r2SCAN run on antiperovskite Sr3SbN in Pm-3m, temperature: 300, carriers: holes, doping: 19 finished: deformation potential E_def of the valence band = 2.8 eV, optical dielectric constant (AMSET input) = 8.2, static dielectric constant εs (AMSET input) = 28.7, effective polar phonon energy = 30 meV, AMSET input longitudinal modulus = 106 GPa